NiZrGe (space group #62) was studied in DFT (r2SCAN), where its volume equals 15.5 Å³/atom.
Within DFT (r2SCAN), Sn<sub>3</sub>NiLa<sub>3</sub> (space group #12) is found to have a volume of 28.2 Å³/atom.